We ran PBEsol on HSE06 geometries on a substitutional Sc impurity at the Zr site complexed with a substitutional Nb impurity at the Zr site (Sc$_{\mathrm{Zr}}$–Nb$_{\mathrm{Zr}}$) in monoclinic zirconium(IV) oxide in P2$_1$/c (charge +1, spin 1/2, about C1 symmetry, nucleus: O with 2 Zr at 2.18 to 2.26 Å and 1 Sc at 2.20 Å, with the most spin) (remark: a lower, rearranged state exists) and found that its ¹⁷O A$_{iso}$ is -19.3 MHz, its axial component of the ¹⁷O hyperfine tensor, (A∥ − A$_{iso}$)/2 is -77.8 MHz, its ¹⁷O quadrupolar coupling constant C$_Q$ is -8.45 MHz and its site spin magnetisation (Voronoi-cell integration) is 0.536 electrons.

We ran DD-PBE0 on HSE06 geometries on Ga on Al's site next to a vacancy of Al in alpha-Al2O3 in R-3c (charge -1, spin 1, about C1 symmetry, nucleus: O with 3 Al at 1.87 to 1.99 Å, with the most spin) and found that its ¹⁷O A$_{iso}$ is -30.1 MHz, its axial component of the ¹⁷O hyperfine tensor, (A∥ − A$_{iso}$)/2 is -64.9 MHz, its ¹⁷O quadrupolar coupling constant C$_Q$ is -13.9 MHz and its site spin magnetisation (Voronoi-cell integration) is 0.844 electrons.